Relaxed structures from a DFT study of Cd on Ga's site at the threading edge (a-type) dislocation in GaN (P63mc)

They can include metastable forms and reference structures, such as a clean host or a free molecule. Learned potentials proposed many of the starting structures, and made any amorphous part.

The defect in the dipole's cell (CdGa339N340, charge +1), relaxed in r2SCAN:
680
Lattice="27.1054 0 -0.0001 1.511 27.6512 -0.0001 0 0 10.3674" pbc="T T T"
Ga 4.133 4.714 0.01
Ga 7.856 4.732 0.01
Ga 17.973 9.802 -0.001
Ga 21.075 9.767 0
Ga 24.169 9.846 0.001
Ga 14.909 9.942 -0.001
Ga 27.198 10.044 0.002
Ga 11.894 10.132 0.002
Ga 3.006 10.39 0.002
Ga 8.978 10.434 0.002
Ga 5.991 10.627 0.001
Ga 19.519 12.535 0.001
Ga 22.581 12.557 0.001
Ga 16.496 12.688 -0.001
Ga 25.591 12.761 0
Ga 13.5 12.894 -0.001
Ga 1.445 13.059 0
Ga 10.53 13.13 0
Ga 4.449 13.285 0.003
Ga 7.52 13.306 0.003
Ga 15.075 15.657 0
Ga 26.985 15.762 0
Ga 12.081 15.864 0
Ga 2.895 15.981 0.002
Ga 9.05 16.024 0.002
Ga 5.97 16.066 0.002
Ga 16.718 18.402 0.003
Ga 25.343 18.464 0.004
Ga 13.696 18.604 0
Ga 1.275 18.685 0.001
Ga 4.379 18.801 0.001
Ga 7.508 18.821 0.001
Ga 10.624 18.751 0.001
N 5.208 7.798 1.937
N 6.786 7.809 1.937
N 17.976 9.812 1.944
N 21.079 9.774 1.944
N 24.175 9.854 1.944
N 14.903 9.954 1.946
N 11.873 10.145 1.946
N 27.216 10.053 1.944
N 3.038 10.378 1.927
N 8.942 10.422 1.928
N 5.989 10.655 1.913
N 19.526 12.551 1.936
N 22.576 12.573 1.936
N 16.504 12.703 1.941
N 25.582 12.774 1.939
N 13.509 12.915 1.944
N 1.436 13.068 1.938
N 10.534 13.138 1.939
N 4.438 13.298 1.933
N 7.527 13.319 1.933
N 21.038 15.271 1.919
N 18.053 15.425 1.932
N 24.017 15.469 1.931
N 15.086 15.682 1.944
N 26.971 15.781 1.941
N 12.09 15.881 1.942
N 2.884 15.993 1.94
N 9.06 16.035 1.94
N 5.97 16.072 1.94
N 19.594 18.087 1.909
N 22.465 18.107 1.908
N 16.702 18.433 1.943
N 25.355 18.492 1.942
N 13.689 18.62 1.943
N 1.281 18.696 1.942
N 4.382 18.803 1.944
N 7.511 18.823 1.945
N 10.625 18.758 1.944
N 18.644 21.138 1.947
N 23.413 21.16 1.946
N 15.499 21.3 1.944
N 26.573 21.342 1.944
N 12.318 21.448 1.95
N 2.678 21.484 1.95
N 19.521 1.531 1.959
N 16.185 1.592 1.964
N 22.865 1.579 1.964
N 12.812 1.749 1.963
N 26.257 1.729 1.962
N 2.564 1.912 1.966
N 9.418 1.928 1.966
N 5.995 2.09 1.975
N 17.88 4.279 1.957
N 21.167 4.264 1.957
N 24.479 4.338 1.96
N 14.581 4.375 1.96
N 0.737 4.497 1.965
N 11.237 4.538 1.966
N 4.172 4.709 1.978
N 7.815 4.729 1.979
N 19.524 7.007 1.952
N 22.738 7.029 1.952
N 16.319 7.073 1.953
N 25.964 7.145 1.954
N 13.113 7.215 1.955
N 2.104 7.362 1.952
N 9.882 7.415 1.953
N 9.115 21.538 1.951
N 5.899 21.552 1.951
N 17.51 23.873 1.973
N 24.562 23.889 1.973
N 14.128 24.064 1.96
N 27.965 24.083 1.959
N 4.203 24.225 1.958
N 10.805 24.213 1.958
N 7.508 24.27 1.958
N 19.349 26.46 1.97
N 22.717 26.46 1.97
N 15.934 26.638 1.962
N 26.148 26.638 1.962
N 2.449 26.817 1.961
N 12.549 26.817 1.961
N 5.834 26.97 1.964
N 9.179 26.97 1.965
N 21.031 23.615 2.213
Ga 17.85 0.67 2.586
Ga 21.193 0.668 2.586
Ga 14.472 0.825 2.59
Ga 24.586 0.822 2.59
Ga 0.888 0.999 2.592
Ga 11.086 1.002 2.592
Ga 4.308 1.168 2.592
Ga 7.681 1.169 2.591
Ga 16.217 3.436 2.591
Ga 19.52 3.375 2.589
Ga 22.831 3.42 2.591
Ga 12.883 3.585 2.592
Ga 26.184 3.562 2.593
Ga 2.479 3.742 2.601
Ga 9.504 3.761 2.601
Ga 5.996 3.958 2.607
Ga 17.908 6.118 2.59
Ga 21.135 6.102 2.59
Ga 14.685 6.215 2.591
Ga 24.375 6.173 2.591
Ga 0.526 6.327 2.594
Ga 11.453 6.373 2.594
Ga 3.797 6.511 2.607
Ga 8.197 6.534 2.608
Ga 19.519 8.842 2.593
Ga 16.401 8.912 2.594
Ga 22.651 8.863 2.593
Ga 25.759 8.978 2.596
Ga 13.324 9.057 2.596
Ga 1.698 9.187 2.602
Ga 10.295 9.248 2.602
Ga 4.606 9.574 2.61
Ga 7.385 9.592 2.61
Ga 17.978 11.64 2.593
Ga 21.058 11.598 2.593
Ga 24.134 11.683 2.594
Ga 14.946 11.797 2.593
Ga 27.152 11.897 2.594
Ga 11.948 11.999 2.594
Ga 3.006 12.207 2.597
Ga 8.977 12.252 2.596
Ga 5.989 12.423 2.601
Ga 19.509 14.36 2.593
Ga 22.578 14.381 2.593
Ga 16.498 14.534 2.591
Ga 25.583 14.604 2.591
Ga 13.525 14.765 2.591
Ga 1.438 14.902 2.593
Ga 10.532 14.974 2.592
Ga 4.446 15.108 2.595
Ga 7.509 15.13 2.595
Ga 21.036 17.043 2.588
Ga 18.049 17.233 2.59
Ga 24.021 17.277 2.59
Ga 15.129 17.529 2.592
Ga 26.938 17.619 2.593
Ga 12.117 17.721 2.59
Ga 2.861 17.819 2.592
Ga 5.953 17.897 2.592
Ga 9.054 17.862 2.592
Ga 19.828 19.846 2.571
Ga 22.231 19.867 2.57
Ga 16.974 20.264 2.585
Ga 25.09 20.316 2.585
Ga 13.859 20.455 2.584
Ga 28.222 20.522 2.585
Ga 4.308 20.633 2.587
Ga 10.693 20.591 2.587
Ga 7.505 20.654 2.588
Ga 19.179 22.935 2.628
Ga 22.887 22.954 2.627
Ga 15.759 23.127 2.584
Ga 26.321 23.166 2.584
Ga 2.566 23.315 2.586
Ga 12.43 23.282 2.586
Ga 5.866 23.386 2.587
Ga 9.144 23.374 2.587
Ga 21.031 25.536 2.613
Ga 17.601 25.717 2.581
Ga 24.47 25.73 2.581
Ga 14.205 25.898 2.588
Ga 27.887 25.914 2.588
Ga 4.169 26.063 2.588
Ga 7.507 26.111 2.589
Ga 10.837 26.053 2.588
N 17.911 6.127 4.544
N 21.13 6.114 4.543
N 14.705 6.219 4.543
N 24.354 6.184 4.543
N 0.456 6.325 4.543
N 11.527 6.367 4.543
N 3.571 6.494 4.529
N 8.429 6.514 4.53
N 19.517 8.841 4.537
N 16.401 8.905 4.537
N 22.647 8.861 4.537
N 13.338 9.042 4.537
N 25.747 8.968 4.536
N 1.668 9.167 4.536
N 10.329 9.223 4.537
N 4.543 9.539 4.512
N 7.452 9.557 4.513
N 17.968 11.628 4.532
N 21.058 11.591 4.532
N 24.143 11.671 4.532
N 14.937 11.78 4.534
N 27.162 11.88 4.534
N 11.94 11.976 4.537
N 3.007 12.193 4.527
N 8.978 12.236 4.527
N 5.99 12.376 4.518
N 19.501 14.345 4.523
N 22.59 14.367 4.523
N 16.493 14.524 4.529
N 25.592 14.594 4.529
N 13.516 14.743 4.535
N 1.447 14.887 4.531
N 10.522 14.958 4.533
N 4.454 15.085 4.529
N 7.501 15.106 4.529
N 21.039 17.011 4.502
N 18.085 17.242 4.517
N 23.991 17.286 4.517
N 15.147 17.513 4.536
N 26.924 17.607 4.534
N 12.119 17.706 4.537
N 2.858 17.806 4.535
N 9.049 17.849 4.536
N 5.95 17.887 4.535
N 20.24 19.857 4.519
N 21.821 19.87 4.518
N 17.125 20.243 4.538
N 24.943 20.298 4.538
N 13.901 20.447 4.544
N 28.182 20.519 4.543
N 4.296 20.634 4.542
N 10.702 20.589 4.543
N 7.503 20.655 4.542
N 2.564 23.33 4.549
N 12.431 23.292 4.55
N 5.865 23.401 4.548
N 9.143 23.386 4.548
N 17.594 25.747 4.55
N 24.478 25.764 4.549
N 17.842 0.707 4.554
N 21.201 0.708 4.554
N 14.465 0.856 4.554
N 24.592 0.858 4.553
N 0.892 1.033 4.556
N 11.081 1.032 4.556
N 4.315 1.206 4.562
N 7.675 1.206 4.562
N 19.52 3.398 4.55
N 22.833 3.448 4.551
N 16.214 3.459 4.551
N 12.884 3.606 4.553
N 26.183 3.588 4.552
N 2.476 3.768 4.563
N 9.508 3.783 4.563
N 5.996 4.028 4.58
N 19.174 22.937 4.601
N 22.894 22.959 4.6
N 15.765 23.127 4.552
N 26.316 23.169 4.551
N 21.032 25.604 4.597
N 14.201 25.922 4.553
N 27.89 25.943 4.552
N 4.174 26.093 4.554
N 7.506 26.135 4.553
N 10.831 26.079 4.554
Ga 4.882 7.719 5.1
Ga 7.115 7.736 5.101
Ga 16.188 1.615 5.18
Ga 19.521 1.551 5.182
Ga 22.862 1.605 5.181
Ga 12.819 1.768 5.182
Ga 26.249 1.754 5.182
Ga 2.557 1.931 5.184
Ga 9.427 1.943 5.183
Ga 5.996 2.113 5.182
Ga 17.882 4.29 5.18
Ga 21.162 4.277 5.18
Ga 14.592 4.385 5.179
Ga 24.466 4.352 5.179
Ga 0.711 4.505 5.179
Ga 11.264 4.542 5.178
Ga 4.124 4.724 5.188
Ga 7.865 4.743 5.189
Ga 19.522 7.009 5.18
Ga 22.72 7.032 5.18
Ga 16.334 7.072 5.18
Ga 25.911 7.144 5.18
Ga 13.167 7.21 5.179
Ga 1.946 7.351 5.186
Ga 10.044 7.401 5.186
Ga 17.974 9.803 5.184
Ga 21.074 9.768 5.184
Ga 24.166 9.847 5.185
Ga 14.912 9.943 5.183
Ga 27.194 10.045 5.186
Ga 11.898 10.132 5.185
Ga 3.009 10.381 5.184
Ga 8.975 10.423 5.184
Ga 5.991 10.587 5.174
Ga 19.519 12.537 5.186
Ga 22.58 12.559 5.187
Ga 16.497 12.69 5.183
Ga 25.589 12.763 5.184
Ga 13.503 12.896 5.183
Ga 1.443 13.06 5.184
Ga 10.53 13.129 5.184
Ga 4.451 13.276 5.185
Ga 7.518 13.297 5.185
Ga 21.039 15.246 5.19
Ga 18.051 15.415 5.186
Ga 24.021 15.461 5.186
Ga 15.078 15.662 5.184
Ga 26.982 15.767 5.184
Ga 12.082 15.866 5.184
Ga 2.895 15.979 5.185
Ga 9.049 16.021 5.185
Ga 5.97 16.063 5.185
Ga 19.643 18.079 5.197
Ga 22.421 18.098 5.197
Ga 16.727 18.414 5.189
Ga 25.333 18.477 5.19
Ga 13.7 18.606 5.185
Ga 1.272 18.686 5.186
Ga 4.378 18.8 5.184
Ga 7.508 18.82 5.184
Ga 10.625 18.75 5.184
Ga 18.815 21.128 5.194
Ga 23.246 21.152 5.194
Ga 15.565 21.292 5.183
Ga 26.51 21.34 5.183
Ga 12.337 21.45 5.18
Ga 2.658 21.492 5.181
Ga 9.118 21.544 5.181
Ga 5.894 21.56 5.181
Ga 21.032 23.717 5.201
Ga 17.503 23.909 5.186
Ga 24.569 23.93 5.186
Ga 14.134 24.081 5.18
Ga 27.958 24.106 5.18
Ga 4.201 24.245 5.18
Ga 10.805 24.228 5.18
Ga 7.507 24.285 5.181
Ga 19.338 26.502 5.186
Ga 22.727 26.505 5.187
Ga 15.938 26.665 5.182
Ga 26.143 26.67 5.182
Ga 2.445 26.843 5.182
Ga 12.552 26.839 5.182
Ga 5.836 26.991 5.181
Ga 9.176 26.989 5.181
N 19.521 1.53 7.147
N 16.184 1.595 7.145
N 22.867 1.582 7.145
N 26.259 1.732 7.146
N 12.811 1.752 7.146
N 17.88 4.279 7.141
N 21.167 4.265 7.141
N 24.479 4.339 7.143
N 14.58 4.376 7.143
N 0.737 4.497 7.147
N 11.237 4.538 7.148
N 19.524 7.008 7.136
N 22.737 7.03 7.136
N 16.32 7.074 7.137
N 25.963 7.145 7.139
N 13.113 7.215 7.14
N 2.105 7.36 7.145
N 9.881 7.413 7.146
N 17.976 9.813 7.128
N 21.079 9.776 7.128
N 24.174 9.856 7.128
N 14.904 9.954 7.13
N 11.874 10.145 7.131
N 27.216 10.053 7.129
N 3.038 10.378 7.114
N 8.942 10.422 7.115
N 5.989 10.658 7.091
N 19.527 12.556 7.12
N 22.575 12.578 7.12
N 16.503 12.703 7.124
N 25.584 12.773 7.123
N 13.508 12.913 7.128
N 1.437 13.067 7.122
N 10.533 13.138 7.123
N 4.438 13.299 7.116
N 7.528 13.32 7.116
N 21.038 15.288 7.107
N 18.048 15.426 7.117
N 24.022 15.47 7.117
N 15.083 15.68 7.127
N 26.975 15.779 7.124
N 12.088 15.88 7.126
N 2.886 15.992 7.123
N 9.059 16.035 7.124
N 5.971 16.073 7.124
N 19.575 18.109 7.101
N 22.485 18.127 7.101
N 16.69 18.431 7.124
N 25.368 18.489 7.123
N 13.683 18.619 7.127
N 1.287 18.694 7.126
N 4.384 18.803 7.127
N 7.511 18.823 7.128
N 10.623 18.758 7.127
N 18.577 21.126 7.106
N 23.477 21.149 7.106
N 15.485 21.297 7.132
N 26.587 21.34 7.132
N 12.312 21.448 7.133
N 2.683 21.485 7.133
N 9.113 21.539 7.134
N 5.901 21.553 7.134
N 17.473 23.895 7.138
N 24.598 23.911 7.137
N 14.12 24.066 7.139
N 27.973 24.086 7.139
N 4.205 24.226 7.14
N 10.802 24.214 7.141
N 7.508 24.271 7.141
N 19.326 26.471 7.146
N 22.739 26.471 7.145
N 15.927 26.644 7.146
N 26.155 26.643 7.146
N 2.451 26.819 7.145
N 12.547 26.819 7.145
N 5.834 26.971 7.148
N 9.178 26.971 7.148
N 2.566 1.914 7.151
N 9.418 1.929 7.151
N 5.995 2.09 7.159
N 4.172 4.711 7.16
N 7.815 4.731 7.161
N 5.215 7.8 7.152
N 6.779 7.811 7.152
N 21.032 23.642 7.186
Ga 19.91 19.938 7.693
Ga 22.146 19.956 7.692
Ga 17.844 0.674 7.78
Ga 21.199 0.673 7.78
Ga 14.469 0.83 7.774
Ga 24.589 0.827 7.774
Ga 0.89 1.001 7.776
Ga 11.084 1.004 7.775
Ga 4.309 1.169 7.774
Ga 7.681 1.171 7.774
Ga 16.215 3.438 7.774
Ga 19.52 3.376 7.774
Ga 22.833 3.423 7.774
Ga 12.882 3.587 7.775
Ga 26.186 3.564 7.775
Ga 2.483 3.748 7.78
Ga 9.5 3.766 7.779
Ga 5.996 3.96 7.781
Ga 17.908 6.119 7.774
Ga 21.135 6.103 7.774
Ga 14.684 6.215 7.774
Ga 24.376 6.175 7.774
Ga 0.53 6.327 7.771
Ga 11.45 6.374 7.771
Ga 3.825 6.527 7.773
Ga 8.17 6.549 7.774
Ga 19.52 8.843 7.776
Ga 16.401 8.913 7.777
Ga 22.651 8.864 7.777
Ga 25.759 8.978 7.779
Ga 13.324 9.056 7.778
Ga 1.7 9.186 7.781
Ga 10.293 9.246 7.78
Ga 4.612 9.559 7.764
Ga 7.38 9.577 7.763
Ga 17.979 11.643 7.777
Ga 21.058 11.602 7.776
Ga 24.133 11.686 7.777
Ga 14.945 11.796 7.777
Ga 27.153 11.896 7.776
Ga 11.947 11.998 7.776
Ga 3.008 12.205 7.775
Ga 8.975 12.25 7.775
Ga 5.989 12.421 7.775
Ga 19.51 14.37 7.775
Ga 22.577 14.391 7.775
Ga 16.498 14.534 7.775
Ga 25.584 14.604 7.774
Ga 13.523 14.763 7.774
Ga 1.44 14.9 7.775
Ga 10.53 14.973 7.775
Ga 4.447 15.108 7.778
Ga 7.509 15.13 7.777
Ga 21.037 17.082 7.762
Ga 18.053 17.244 7.772
Ga 24.019 17.287 7.772
Ga 15.124 17.526 7.774
Ga 26.944 17.616 7.775
Ga 12.113 17.719 7.774
Ga 2.864 17.818 7.776
Ga 5.954 17.897 7.775
Ga 9.053 17.861 7.775
Ga 16.969 20.255 7.775
Ga 25.096 20.307 7.775
Ga 1.124 20.521 7.769
Ga 13.851 20.453 7.768
Ga 4.311 20.632 7.771
Ga 10.69 20.591 7.77
Ga 7.505 20.654 7.771
Ga 19.098 22.912 7.767
Ga 22.966 22.933 7.767
Ga 15.742 23.126 7.77
Ga 26.337 23.164 7.77
Ga 2.571 23.316 7.769
Ga 12.425 23.282 7.768
Ga 5.867 23.387 7.77
Ga 9.143 23.374 7.77
Ga 21.032 25.575 7.777
Ga 17.59 25.724 7.778
Ga 24.482 25.737 7.778
Ga 14.201 25.9 7.772
Ga 27.891 25.916 7.773
Ga 4.17 26.064 7.772
Ga 7.506 26.112 7.772
Ga 10.835 26.054 7.772
N 17.824 0.734 9.743
N 21.219 0.735 9.743
N 14.461 0.86 9.738
N 24.597 0.862 9.737
N 0.896 1.038 9.739
N 11.077 1.036 9.74
N 4.316 1.209 9.745
N 7.673 1.208 9.745
N 19.52 3.405 9.734
N 16.207 3.469 9.735
N 22.84 3.457 9.734
N 12.88 3.609 9.736
N 26.187 3.591 9.736
N 2.483 3.777 9.745
N 9.501 3.792 9.746
N 17.909 6.13 9.728
N 21.132 6.116 9.727
N 14.699 6.222 9.727
N 24.361 6.187 9.727
N 0.469 6.324 9.724
N 11.514 6.365 9.724
N 3.631 6.503 9.718
N 8.367 6.524 9.718
N 19.517 8.841 9.721
N 16.399 8.905 9.721
N 22.649 8.861 9.72
N 13.332 9.042 9.721
N 25.753 8.968 9.719
N 1.681 9.166 9.719
N 10.317 9.223 9.72
N 4.565 9.557 9.69
N 7.432 9.577 9.69
N 17.967 11.627 9.715
N 21.058 11.59 9.715
N 24.145 11.669 9.715
N 14.935 11.779 9.718
N 27.166 11.878 9.718
N 11.936 11.974 9.72
N 3.014 12.192 9.708
N 8.973 12.237 9.709
N 5.99 12.393 9.697
N 19.5 14.343 9.706
N 22.591 14.364 9.706
N 16.492 14.522 9.714
N 25.594 14.592 9.714
N 13.512 14.739 9.719
N 1.451 14.883 9.715
N 10.52 14.956 9.716
N 4.454 15.089 9.712
N 7.502 15.111 9.712
N 21.039 17.008 9.679
N 18.083 17.239 9.704
N 23.993 17.283 9.704
N 15.138 17.503 9.72
N 26.933 17.597 9.718
N 12.115 17.704 9.721
N 2.861 17.805 9.719
N 9.049 17.85 9.719
N 5.951 17.888 9.719
N 20.24 19.861 9.742
N 21.821 19.874 9.742
N 17.096 20.217 9.734
N 24.973 20.272 9.734
N 13.89 20.444 9.728
N 28.193 20.515 9.727
N 4.299 20.634 9.726
N 10.698 20.588 9.727
N 7.503 20.656 9.726
N 18.969 22.861 9.686
N 23.097 22.887 9.686
N 15.725 23.129 9.737
N 26.355 23.172 9.736
N 2.574 23.331 9.732
N 12.42 23.293 9.733
N 5.867 23.401 9.731
N 9.14 23.387 9.732
N 17.59 25.747 9.745
N 21.033 25.771 9.693
N 24.483 25.764 9.745
N 14.196 25.925 9.737
N 27.896 25.947 9.737
N 4.176 26.095 9.738
N 7.506 26.136 9.737
N 10.829 26.08 9.738
N 5.996 4.031 9.761
Ga 19.647 18.094 10.348
Ga 22.417 18.113 10.349
Cd 21.028 23.599 10.324
Ga 16.181 1.624 10.365
Ga 19.521 1.554 10.358
Ga 22.868 1.615 10.365
Ga 12.817 1.77 10.365
Ga 26.251 1.755 10.366
Ga 2.559 1.935 10.366
Ga 9.424 1.946 10.366
Ga 5.996 2.112 10.366
Ga 17.881 4.291 10.362
Ga 21.164 4.279 10.363
Ga 14.588 4.389 10.363
Ga 24.47 4.356 10.364
Ga 0.713 4.503 10.365
Ga 11.261 4.54 10.364
Ga 19.522 7.01 10.364
Ga 22.723 7.032 10.364
Ga 16.331 7.073 10.363
Ga 25.917 7.145 10.363
Ga 13.161 7.211 10.362
Ga 1.947 7.349 10.366
Ga 10.044 7.4 10.366
Ga 4.799 7.805 10.357
Ga 7.198 7.825 10.358
Ga 21.039 15.247 10.364
Ga 18.052 15.415 10.365
Ga 24.02 15.46 10.365
Ga 18.792 21.101 10.36
Ga 23.267 21.127 10.359
Ga 15.554 21.289 10.357
Ga 26.52 21.337 10.357
Ga 2.662 21.492 10.364
Ga 9.117 21.545 10.365
Ga 12.332 21.45 10.364
Ga 5.895 21.561 10.365
Ga 17.474 23.892 10.363
Ga 24.597 23.913 10.363
Ga 14.119 24.082 10.364
Ga 27.972 24.107 10.365
Ga 4.205 24.246 10.364
Ga 10.801 24.229 10.364
Ga 7.507 24.286 10.365
Ga 19.357 26.514 10.357
Ga 22.709 26.516 10.357
Ga 15.938 26.666 10.364
Ga 26.143 26.671 10.365
Ga 2.447 26.846 10.365
Ga 12.55 26.842 10.365
Ga 5.836 26.992 10.365
Ga 9.175 26.991 10.365
